Calculated properties

With RPBE//r2SCAN+rVV10, we obtain for the reaction Co(hfac)* + Cl* → CoCl(hfac)(g) at the added Co atom (originally bonded to 4 Cl) on CoCl₂(10-14) with a single CoCl₂ unit added (1.49 nm² surface cell) (remark: not checked against measurements; its electronic state is in doubt) a desorption energy of the etch product of 0.03 eV.
Calculations on the reaction Zr(CH3COO)2* + 2 F* → Zr vacancy + ZrF2(CH3COO)2(g) at a top Zr atom (originally bonded to 6 F) on beta-ZrF₄ (100) (1.54 nm² surface cell) with RPBE//r2SCAN+rVV10 (remark: not checked against measurements) yield a desorption energy of the etch product of 0.61 eV.
Calculations on the reaction Hf(acac)* + 3 F* → Hf vacancy + HfF3(acac)(g) at a top Hf atom (originally bonded to 6 F; already out on the surface, 6.3 Å from its lattice site) on fluorinated monoclinic HfO2(-111), with 18.3 F per nm² (in a rebuilt form of the surface, 1.31 nm² cell) with r2SCAN+rVV10 (remark: not checked against measurements; the surface has many rebuilt forms, and lower ones may exist; the surface is metastable, as it has a lower form) yield a desorption energy of the etch product of 3.36 eV.
With r2SCAN+rVV10, we obtain for the reaction Al(OiPr)3* → Al vacancy + Al(OiPr)3(g) at a top Al atom (originally bonded to 3 O and 3 F) on fluorinated α-Al₂O₃ (0001) surface with an F coverage of 15.3 nm⁻² (1.37 nm² surface cell) (remark: not checked against measurements; a state may be metastable) a desorption energy of the etch product of 3.56 eV.
Calculations on the reaction GaI3* → GaI3(g) at the added Ga atom (originally bonded to 6 F) on GaF₃(01-12) with a single GaF₃ unit added (2.01 nm² surface cell) with ωB97M-V//r2SCAN+rVV10 (remark: not checked against measurements; a state may be metastable) yield a desorption energy of the etch product of 1.93 eV.
Calculations on the reaction Hf(acac)4* → Hf vacancy + Hf(acac)4(g) at a top Hf atom (originally bonded to 6 F) on amorphous HfOF2 (1.39 nm² cell) with HSE06-D3(BJ)//r2SCAN+rVV10 (remark: not checked against measurements; a state may be metastable; crowded by its periodic images; one site of one small amorphous model) yield a desorption energy of the etch product of 3.05 eV.
Calculations on the reaction MnI2* → Mn vacancy + MnI2(g) at a top Mn atom (originally bonded to 5 Cl) on (10-14) facet of MnCl₂ (1.58 nm² surface cell) with rev-vdW-DF2//r2SCAN+rVV10 (remark: not checked against measurements) yield a desorption energy of the etch product of 2.31 eV.